Computed values

RbHgI (P4/nmm); r2SCAN+rVV10; electron band mass: 0.40 m_0